Task: estimate the DFT (r2SCAN) result for Ag2TaNbO6 (C2/m).
Answer: bulk modulus 69 GPa

Q: What does DFT (r2SCAN) give for Na2WO4 (P-1)?
A: The bulk modulus is 41 GPa.